Calculated properties

formula & space group & method & formation energy per atom [eV atom⁻¹] \\
\hline
TaWCN & Pmn21 & GGA-PBEsol & -0.5 \\
lithium indium antimonide LiInSb & P$\bar{3}$m1, No. 164 & PET-MAD-S 1.6 (machine-learned potential) & -0.4 \\